First-principles data

CsTlB2Cl8 (R-3) was studied in r²SCAN+rVV10, where its field gradient Vzz (Cs) equals -2.67 ×10²¹ V/m², its field gradient's asymmetry (Cs) equals 0.00, its quadrupole coupling size (Cs) equals 0.221 MHz, its highest NQR line (Cs) equals 0.047 MHz, its field gradient Vzz (Tl) equals 0.52 ×10²¹ V/m² and its field gradient's asymmetry (Tl) equals 0.00.
Within r2SCAN, Nb3Ru2Au (P4/mmm) is found to have a states at Fermi level with spin-orbit coupling of 0.75 per eV per atom.